underdense amorphous InGaZnO4 of density 5.24 g/cm³, O atom (neighbours Ga at 1.85 Å (which has 4 O), Zn at 1.93 Å (4 O), In at 2.17 Å (6 O); 3.27 Å from the defect) at an O vacancy (charge 0; the missing O was bonded to 1 Ga and 2 Zn; nearest metals Ga at 1.6 Å, Zn at 1.7 Å, Zn at 2.1 Å, Zn at 2.9 Å and Ga at 3.0 Å), 1 eV broadening, energies calibrated against the measured ZnO peak
functional: r2SCAN with half a core hole
remark: not checked against measurements; a learned potential made the glass; includes a lasting rearrangement of the glass
O K-edge XANES peak height (absolute cross section, peak 1 of 3): 1.28 Mb
absolute height of the 2nd of 3 peaks in the oxygen K-edge absorption spectrum: 0.46 Mb
O K-edge XANES peak cross-section (peak 3 of 3): 0.47 Mb